formula, symmetry, case, functional, remark, result, observed
Hf3SnH, #221, -, DFT (r2SCAN), -, energy of formation -0.3 eV/atom, -
Sn2Ge3SeTe4, #160, -, rev-vdW-DF2, -, energy of formation -0.2 eV/atom, -
Ca4Ir2PdPtZn2, Cm, -, optPBE-vdW, -, density of states within about 0.4 eV of the Fermi level 0.370 states/eV per atom; energy of mixing from Ca2IrPdZn and Ca2IrPtZn in the Imm2 structure 0.348 meV/atom, -
YScInGa, #216, -, MACE-MPA-0 (machine-learned potential), -, lowest optical phonon at the zone centre (negative if imaginary) 116.6 cm⁻¹, -
Al4Si, #87, -, MACE-MPA-0 (machine-learned potential), -, energy of formation 0.1 eV/atom, -
InAl5AsSb5, P3m1, "+3% biaxial strain in the (11-20) plane, other dimensions held", hybrid DFT (HSE06), -, lowest optical phonon at the zone centre (negative if imaginary) 33.40 cm⁻¹, -
SrPdNiZn, #160, -, hybrid DFT (HSE06), doubtful: it includes the strain energy of another functional's geometry, energy of formation -0.3 eV/atom, -
LaCr2Si2C, #123, -, SevenNet-0 (machine-learned potential), without LO-TO splitting, top optical phonon 382 cm-1, -
ZrRh2Cu, #123, -, rev-vdW-DF2, -, density of states within about 0.2 eV of the Fermi level 0.902 states/eV per atom; mean Fermi velocity 2.889 10⁵ m/s, -
BaCdAu2Zn, #22, -, DFT (PBEsol), doubtful: it relaxed to a cell whose proportions differ from the given one's by over 8%; without LO-TO splitting, top optical phonon 134 cm-1, -
Pb2GeS2Se, #139, in the unit cell of Pb2SnS2Se, hybrid DFT (HSE06), -, computed band gap 1.1 eV, -
MgSn2Sb2, #36, -, vdW-DF3-opt2, -, energy of formation -0.1 eV/atom, -
rock-salt BaO, #225, -1.2% (001) biaxial strain, DFT (PBEsol), -, lowest optical phonon at the zone centre (negative if imaginary) -42.56 cm⁻¹; mean electronic relative permittivity 4.293; long-wavelength refractive index (mean over directions) 2.072; birefringence (extraordinary less ordinary index) -0.015, "unstrained BaO (cubic, Fm-3m): refractive index 1.9841 (single crystal, at 589 nm, 298 K); unstrained BaO (rock-salt, Fm-3m): electronic permittivity 3.8"
BaYBS4, #12, -, SevenNet-0 (machine-learned potential), without LO-TO splitting, top optical phonon 783 cm-1, -
SrYSi, #129, in the unit cell of SrYGa, HISS+SOC, -, computed band gap 0.0 eV, -
In5Ga2Sb3As4, #160, uniaxially strained by -3.6% along [0001], DFT (r2SCAN), -, "energy relative to the unstrained cell 11.20 meV/atom; uniaxial stress, positive in tension -3.295 GPa", -